At the r²SCAN level, an In atom (bonded to 5 O; 3.97 Å from the defect) at interstitial H (charge -1; as a hydroxyl; nearest metals Ga at 2.5 Å, In at 2.6 Å, In at 2.9 Å, Ga at 2.9 Å and In at 3.0 Å) in low-density non-crystalline InGaZnO4 (mass density 5.24 g/cm³) (remark: not checked against measurements; a learned potential made the glass; metals trap two of the electrons, and in HSE06 such forms are almost never as stable as charge +1; includes a lasting rearrangement of the glass; without the cell's charged background, about 0.2 eV higher per unit of positive charge; with the core hole its sign may differ) shows an initial-state In 1s core-level binding energy shift relative to the In average in the defect-free film of -0.18 eV and an initial-state In 1s core-level binding energy shift relative to the same atom in the defect-free structure of -0.14 eV.